PBEsol run on Zr5VN6 (space group C2/m) finished: density of electronic states g(E) within roughly 0.4 eV on either side of the Fermi level = 0.380 states/eV per atom, spin polarisation near the Fermi level = 10.74 %, maximum local spin moment = 1.398 Bohr magnetons
MACE-MPA-0 (machine-learned potential) run on Mo12Pt2AgAl (space group P2/m) finished: lowest optical-branch frequency at the BZ center (negative for an imaginary mode) = 38.92 1/cm
SevenNet-0 (machine-learned potential) run on CdCoBr4, 2D form, +1% equibiaxial in-plane strain finished: E_strained − E_unstrained = 1.080 meV per atom, mean in-plane 2D stress (positive = tensile) = 0.386 N/m
PBE run on ZrHfSiGe (space group Pmm2) finished: ΔHf = -0.55 eV per atom
PBEsol run on Ru2IrNi2Al5 (space group P4mm), biaxial ε∥ = +1.5%, (001) plane finished: lattice parameter a = 3.013 angstrom, lattice parameter c = 14.23 angstrom, mass per unit volume = 8.315 g/cc, ⟨dNN⟩ = 2.536 angstrom, shortest Al–neighbor distance in the first coordination shell = 2.495 angstrom, first-shell Al bond distance (max.) = 3.013 angstrom
LDA run on V3Co3SnGeSi2 (space group Pm) (remark: doubtful: the gap is so narrow that the bands may be crossed or inverted) finished: computed energy band gap = 0.08 eV
PW91 run on half-Heusler HfNiSi, (001)-plane biaxial strain: -2.25%, cell clamped out of plane (remark: without LO-TO splitting) finished: highest optical phonon frequency at Γ = 332 1/cm
PBEsol run on SnPtSe4, 2D form, -1% equibiaxial in-plane strain finished: E_strained − E_unstrained = 2.298 meV per atom, mean in-plane 2D stress (positive = tensile) = -0.897 N/m
r2SCAN run on Hf3O (space group R-3c) finished: V/N = 17.1 Å3/atom
r2SCAN run on face-centered cubic Nb finished: density of electronic states g(E) within roughly 0.2 eV on either side of the Fermi level = 1.346 states/eV per atom, mean carrier speed at the Fermi energy = 5.374 10⁵ m/s
LDA run on WReS4, sheet finished: electron work function = 4.55 eV
mBJ run on GeSiO4 (space group C222_1), strained +2.4% in shear between [010] and [100] finished: computed energy band gap = 6.50 eV
r2SCAN run on Mg2FeIrO6 (space group P21/c) finished: maximum local spin moment = 3.960 Bohr magnetons
PBE run on WHf2SnS8 (space group C2/m) finished: density of electronic states g(E) within roughly 0.4 eV on either side of the Fermi level = 0.323 states/eV per atom
PBE run on MgNi3C2 (space group P6_422) finished: ΔHf = 0.24 eV per atom
rigid-ion Morse (force field) run on Sr2ZrSnO6 (space group I4/m), +0.8% uniaxial strain parallel to [001] finished: V/N = 13.8 Å3/atom